Simulation summary

1. the reaction MoO2I* → MoOI* + O* on Mo/Si-terminated tetragonal MoSi2(110): rev-vdW-DF2 Mo-O distance in the transition state (breaking bond) 2.50 Å, magnitude of the transition state's imaginary frequency (rigid slab) 66 cm-1, net Bader charge on the adsorbate in the transition state -1.80 e, zero-point correction to the forward barrier -0.01 eV
2. the reaction MoO2(acac)2* → MoO(acac)2* + O* on Mo(321) precovered with 5.4 CH3 per nm², 1.67 nm² cell, acac: acetylacetonate: rev-vdW-DF2 (remark: the barrier may be far too high, as the path may not begin at the reactant's lowest pose; the layer rearranges into a higher form than its reference, and a lower one may exist; the search may have missed a lower arrangement of the layer) Mo-O distance in the transition state (breaking bond) 2.54 Å, magnitude of the transition state's imaginary frequency (rigid slab) 80 cm-1, net Bader charge on the adsorbate in the transition state -2.66 e, zero-point correction to the forward barrier 0.03 eV